LAK on r²SCAN geometries gives a Ga atom (bonded to 4 O; 3.29 Å from the defect) at interstitial H (charge +1; as a hydroxyl; nearest metals Ga at 2.3 Å, Ga at 2.6 Å, In at 2.7 Å, Zn at 3.0 Å and Ga at 3.2 Å) in amorphous In-Ga-Zn oxide (In:Ga:Zn = 1:4:1) (remark: such values missed their lab check; a learned potential made the glass) a quadrupole coupling C_Q of ⁷¹Ga of -12.2 MHz. HISS predicts that the V$_\text{O}$–Ga$_\text{Al}$ pair in alpha-aluminum oxide in R$\bar{3}$c (total magnetic moment 1 μB for q = +1 and 0 μB for q = 0) (remark: one charge is never the lowest (negative U)) has a mass-weighted displacement ΔQ between the charge states (+1/0) of 4.21 amu^½ Å and a largest displacement of an atom between the charge states (+1/0) of 0.48 Å. optB88-vdW//rev-vdW-DF2 gives the reaction SiH3CH3* → CH3* + SiH3* on Co/Si-terminated CoSi(100) precovered with 3.2 Me-amd per nm² (1.56 nm² cell, Me-amd: N,N'-dimethylacetamidinate) (remark: not checked against measurements; it may split as it lands; the layer has a lower arrangement that the search missed) a reaction energy (each species adsorbed separately) of -0.11 eV. RPBE//rev-vdW-DF2 gives CH$_3$CHCH$_2$ on the (100) surface of rhodium (remark: the same calculation in rev-vdW-DF2 missed its lab check) an adsorption energy (negative if bound) of -0.40 eV and a formation energy (against CH4(g) and H2(g)) of 2.63 eV. r2SCAN gives an O atom (bonded to 1 Ga and 2 Zn; 2.94 Å from the defect) at an O vacancy holding two H (charge 0; as two H on metals; the missing O was bonded to 1 Ga and 3 Zn; nearest metals Ga at 1.8 Å, Zn at 2.0 Å, Zn at 2.7 Å, Zn at 2.8 Å and Zn at 3.1 Å) in amorphous Ga-Zn-O with Ga:Zn = 1:5 (remark: such values missed their lab check; a learned potential made the glass) a quadrupole coupling C_Q of ¹⁷O of 5.47 MHz and a field-gradient asymmetry η of 0.71. optB88-vdW//rev-vdW-DF2 predicts that the splitting of adsorbed Pt(cod) into adsorbed Pt(cyclo[CH$_2$CH$_2$CHCHCH$_2$CHCHCH]) and adsorbed H on platinum(111) (cod: 1,5-cyclooctadiene) (remark: the same calculation in rev-vdW-DF2 missed its lab check) has an activation barrier from the adsorbed reactant of 1.16 eV. r2SCAN gives an O atom (bonded to 2 In, 1 Ga and 1 Zn; 3.68 Å from the defect) at an O vacancy with one H 2.5 Å away (charge -1; as H on metal; the missing O was bonded to 3 In and 1 Zn; the metals nearest to the vacant site are In at 1.6 Å, In at 1.8 Å, Zn at 2.7 Å, In at 2.7 Å and In at 3.3 Å) in amorphous mixed oxide of indium, gallium and zinc in the atomic proportions 5:1:3 (remark: not checked against measurements; a learned potential made the glass; metals trap two of the electrons, and in HSE06 such forms are almost never as stable as charge +1; without the cell's charged background, about 0.2 eV higher per unit of positive charge; with the core hole its sign may differ) an initial-state O 1s binding-energy shift (relative to its element's mean in the defect-free film) of 0.23 eV and an initial-state O 1s binding-energy shift (relative to the same atom without the defect) of -0.17 eV. rev-vdW-DF2 predicts that the reaction Ni(tmeda)(C2H5)Cl* + H* → Ni(tmeda)Cl* + C2H6* on Al-terminated Ni2Al3(10-11) (tmeda: tetramethylethylenediamine) (remark: this method puts whole depositions too far uphill; a bond is so stretched that an adsorbate may be little more than its pieces; a pose with a barely broken bond is lower) has a reaction energy (each species adsorbed separately) of -1.27 eV. r²SCAN+rVV10 predicts that the etch step SF4(g) → F (on 1 W) + SF3 (on 1 O) (SF4 breaking its S-F bond) on bare m-WO$_3$(001) surface (in-plane supercell area: 1.08 nm2) has a zero-point correction to the activation barrier (from the adsorbed state) of -0.03 eV, a zero-point correction to the transition-state energy (relative to the separated reactants) of 0.01 eV, a zero-point correction to the adsorption energy before reaction of 0.04 eV and a zero-point correction to the reaction energy (from the separated reactants to the product) of 0.03 eV. r²SCAN on HSE06 geometries gives the Sn$_\text{Hf}$–Lu$_\text{Hf}$ pair in monoclinic hafnia (charge 0, spin 1/2, about C1 symmetry, nucleus: Lu with 7 O at 2.13 to 2.39 Å, part of the defect, 4.5 Å from the atom with the most spin) a net spin on the atom (in its Voronoi cell) of 0.015 electrons. r²SCAN+rVV10 predicts that GaN(10$\bar{1}$0) terminated by one OH per top Ga and one H per top N, loaded with 4.1 HCl/nm² (in-plane supercell area: 0.99 nm2) (remark: a rebuilt layer, which a real surface needn't reach; from a provisional projection) has a mean ICOHP of the intact back bonds to N before the modification (surface Ga bonded to 1 Cl of the added atoms) of -5.52 eV and a mean ICOHP of the intact back bonds to N after the modification (surface Ga bonded to 1 Cl of the added atoms) of -5.58 eV. r2SCAN predicts that an O atom (bonded to 3 Ga; to 2 Ga without the defect; 2.60 Å from the defect) at interstitial H (charge -1; as H on metal; nearest metals Ga at 1.5 Å, Zn at 2.1 Å, Ga at 2.7 Å, Zn at 2.9 Å and Ga at 3.1 Å) in amorphous Ga-Zn oxide (Ga:Zn = 1:1) (remark: not checked against measurements; a learned potential made the glass; usually not the lowest form at this charge; includes a lasting rearrangement of the glass; without the cell's charged background, about 0.2 eV higher per unit of positive charge; with the core hole its sign may differ) has an initial-state O 1s binding-energy shift (relative to its element's mean in the defect-free film) of -0.66 eV and an initial-state O 1s binding-energy shift (relative to the same atom without the defect) of 0.04 eV. r²SCAN ΔSCF on HSE06 geometries gives a Si atom (bonded to 3 Si at 2.35 to 2.49 Å; 2.1 Å from the defect's centre; 7.5 Å into the Si0.75Ge0.25 from the other interface) at a Si vacancy (charge 0; 7.6 Å into the Si0.75Ge0.25 from the interface) in a stack of coherent epitaxial Si$_{0.75}$Ge$_{0.25}$ film on Si(001) (remark: atoms' shifts narrowly missed their lab check; one small model of the interface; the frozen core made Si's shifts 12% too large in test molecules) a core-level Si 2p binding-energy shift (relative to the mean line inside the Si0.75Ge0.25 without the defect) of -0.14 eV. r²SCAN on r²SCAN+rVV10 geometries gives a Si atom (bonded to 2 H and 2 N, and to 2 Ni of the surface) of intact adsorbed SiH2(NEt2)2 on bare NiSi(010), in the setting Pnma, whose b is the shortest axis (coverage 0.44 per nm²) (remark: the thin slab distorts; the surface is metastable, as it has a lower form) a Bader charge of Si (ground state) of 2.41 e, a Bader charge of Si (with the core hole, counting its charge) of 1.51 e and an adsorbate's gain of Bader electrons with the core hole (which overstates the charge transfer) of 0.95. DD-PBE0 on r²SCAN geometries gives an extra Ni atom in amorphous LaAlO3 (charge 0, mean over cells' lowest sites) (remark: not checked against measurements; a learned potential made the glass) a solution energy (against a free Ni atom) of -1.72 eV. HSE06 on r²SCAN geometries predicts that an O atom (bonded to 2 Ga and 1 Zn; 3.31 Å from the defect) at interstitial H (charge -1; as H on metal; nearest metals Ga at 1.6 Å, Zn at 1.9 Å, Ga at 3.0 Å, Ga at 3.2 Å and Ga at 3.2 Å) in amorphous Ga-Zn-O with Ga:Zn = 5:1 (remark: such values missed their lab check; a learned potential made the glass; usually not the lowest form at this charge) has a quadrupole coupling C_Q of ¹⁷O of 5.87 MHz. r²SCAN on r²SCAN+rVV10 geometries predicts that the adsorbed product of the step O-H* + Ti(OiPr)4 → O-Ti(OiPr)3* + iPrOH on hydroxyl-covered β-Ga$_2$O$_3$(010) slab with 5.8 terminal and 5.8 bridging OH per nm² of surface (at a coverage of 0.73/nm²) (remark: the product may have lower forms) has a shift of the vacuum level by the adsorbate (relative to the adsorbate-free surface) of -0.73 eV. TASK gives interstitial B near the interface of SiO2 on Si(001) (model 2) (0.6 Å into the Si from interface 1, bonded to 2 O + 1 Si at charge +1, bonded to 2 O + 1 Si at charge -1) (remark: one site in one model; one charge is only metastable; includes a wider rearrangement of the stack; not converged with the cell's size; the same calculation in HSE06 missed its lab check) a transition level above valence band of Si (0/-1) of 1.02 eV. r²SCAN ΔSCF on r²SCAN+rVV10 geometries gives a C atom (in a molecule with no bond to the surface; bonded to 2 H, O and C) of intact adsorbed EtOH on Si$_3$N$_4$ (amorphous, 4.3 NH$_2$ + 4.3 NH per nm²) (at a coverage of 0.86/nm²) (remark: not checked against measurements; one small patch, and a learned potential made the glass; the surface is metastable, as it has a lower form) a core-level C 1s binding-energy shift (relative to C bonded to 2 H, O and C in gaseous EtOH) of -1.50 eV, an initial-state part of the C 1s shift (relative to C bonded to 2 H, O and C in gaseous EtOH) of -0.30 eV and a final-state (screening) part of the C 1s shift (relative to C bonded to 2 H, O and C in gaseous EtOH) of -1.20 eV. r²SCAN with a full core hole gives an O atom (of a hydroxyl; neighbours Ga at 1.93 Å (which has 5 O), Ga at 1.94 Å (4 O); H at 0.970 Å; 0.97 Å from the defect) at interstitial H (charge +1; as a hydroxyl; nearest metals Ga at 2.5 Å, Ga at 2.5 Å, Zn at 2.9 Å, In at 3.0 Å and In at 3.9 Å) in amorphous mixed oxide of indium, gallium and zinc in the atomic proportions 1:2:1 (1 eV smearing, energy calibration from the experimental ZnO peak position) (remark: not checked against measurements; a learned potential made the glass) a peak cross-section of the O K-edge absorption (1st of 2 peaks) of 1.39 Mb and a peak cross-section of the O K-edge absorption (2nd of 2 peaks) of 1.46 Mb. r²SCAN ΔSCF predicts that a Ti atom (bonded to 5 N at 2.05 to 2.19 Å and 1 O at 2.17 Å; bonded to the added O; 4.2 Å into the electrode from the electrode's outer plane) at O on N's site (4.2 Å into the electrode from the electrode's outer plane) in a stack of amorphous SiO$_2$ capacitor with TiN(001) electrodes and 1.7 excess O atoms per nm² (remark: atoms' shifts narrowly missed their lab check; one small model of the interface) has a core-level Ti 2p3/2 binding energy (from the Fermi level, calibrated to one measured line) of 454.97 eV and a core-level Ti 2p binding-energy shift (relative to the mean line inside the electrode without the defect) of -0.13 eV. r²SCAN + one-dimensional multiphonon theory with HSE06 coupling predicts that the C$_\text{i}$–S$_\text{C}$ pair in 4H-silicon carbide (C_h site, net magnetic moment 1 μB at q = +1 and 0 μB at q = 0, not the lowest-energy form but a metastable one at q = 0) (remark: from an extrapolated curve; such values missed their lab check badly, and real capture can be far faster) has a direct multiphonon capture cross-section at 300 K (hole capture at charge 0) of 1.2e-17 cm². HSE06 predicts that Si-site C near the boundary between SiO$_2$ and polar-face 4H-SiC (4H-SiC(000$\bar{1}$)/a-SiO$_2$, C face, interface 2, 2.3 Å into a-SiO$_2$, site coordinated by 4 O) (remark: one site in one model; a metastable level; includes a wider rearrangement of the stack; involves a charge that breaks a bond of the interface's own; not converged with the cell's size; this method missed its lab check; includes rebonding) has a mass-weighted displacement ΔQ between the charge states (0/-1) of 22.0 amu^½ Å. harmonic transition-state theory on r²SCAN+rVV10//rev-vdW-DF2 predicts that cleavage of Nb(CH$_3$)$_3$Cl$_2$* into Nb(CH$_2$)(CH$_3$)$_2$Cl$_2$* + H* on a NbSi$_2$(10$\bar{1}$2) slab terminated by Si and pre-covered by 6.5 CH$_3$ per nm² (periodic surface cell of 1.53 square nanometres) (remark: the same calculation in rev-vdW-DF2 missed its lab check on clean surfaces' barriers; the barrier may be far too high, as the path may not begin at the reactant's lowest pose; the saddle has no imaginary mode on a rigid slab; the surface itself rearranges; the layer rearranges into a higher form than its reference, and a lower one may exist; may include a further rebuilding of the surface; may be too fast, as any rise to the separated fragments isn't counted) has a log10 of the reaction probability per collision from the gas (300 °C, if the layer doesn't block it) of -14.7.